Crystal & Space group & System & Method & Cell volume per atom [Å3/atom] \\
\hline
ScCr6Ge6 & Amm2 & - & r²SCAN & 15.2 \\
trigonal SrFeBe$_{2}$H$_{8}$ & P-3m1, #164 & - & r²SCAN & 7.5 \\
orthorhombic V$_{3}$Rh$_{5}$ & Amm2, #38 & - & r²SCAN & 13.5 \\
orthorhombic Cs$_{3}$Al$_{4}$Rh$_{2}$F$_{21}$ & Cmcm, #63 & - & r²SCAN+rVV10 & 14.5 \\
trigonal Ni$_{3}$ZnAl$_{2}$ & P-3m1, #164 & - & GGA-PBE & 12.1 \\
tetragonal TiTa$_{2}$O$_{6}$ & P4$_{2}$/mnm, #136 & - & r²SCAN & 11.6 \\
hexagonal La$_{2}$IrSi$_{3}$ & P6/mmm, #191 & - & r²SCAN & 21.7 \\
NaCoN & P4/nmm & - & r²SCAN & 15.1 \\
monoclinic Bi$_{2}$Si$_{2}$O$_{7}$ & C2, #5 & - & r²SCAN & 15.7 \\
monoclinic Ba$_{2}$CoMnO$_{6}$ & P2/c, #13 & - & r²SCAN+U & 13.5 \\
monoclinic NbVI$_{6}$ & P2/m, #10 & - & r²SCAN+rVV10 & 34.6 \\
tetragonal beryllium tetrafluoroborate & P-4, #81 & - & r²SCAN & 11.8 \\
tetragonal YFeC & P4/nmm, #129 & - & GGA-PBE & 14.8 \\
tetragonal CsMg$_{4}$Sb$_{3}$ & P4/mmm, #123 & - & GGA-PBE & 32.9 \\
hexagonal LiFeScS$_{3}$ & P6$_{3}$22, #182 & - & r²SCAN & 17.0 \\
tetragonal Y$_{2}$Pd$_{2}$In & P4/mbm, #127 & - & GGA-PBE & 22.4 \\
tetragonal Re$_{2}$SiAs$_{2}$ & P-4c2, #116 & - & r²SCAN+rVV10 & 15.2 \\
orthorhombic MnFe$_{3}$O$_{5}$ & Cmcm, #63 & - & r²SCAN+U+rVV10 & 10.1 \\
cubic Rb$_{2}$MnVCl$_{6}$ & Fm-3m, #225 & - & r²SCAN+U & 25.5 \\
monoclinic PbYCl$_{5}$ & C2/c, #15 & - & r²SCAN+rVV10 & 23.8 \\
cubic CaNi$_{4}$In & F-43m, #216 & no spin & r²SCAN & 14.1 \\
orthorhombic Cs$_{4}$EuMgTe$_{4}$ & I222, #23 & - & GGA-PBE & 49.8 \\
TlBiTe2 & R-3m & - & rev-vdW-DF2 & 35.2 \\
monoclinic Sr$_{2}$Ni$_{3}$Sb$_{2}$O$_{12}$ & C2/m, #12 & - & r²SCAN & 13.2 \\